First-principles data

When GaAuCu₆ (space group P6̄m2, hexagonal) is calculated with DFT (r2SCAN), the formation enthalpy is -0.06 eV per atom.

We ran r2SCAN+rVV10 on C₆H₇NS (space group Pc, monoclinic) and found that its formation enthalpy is -0.06 eV per atom.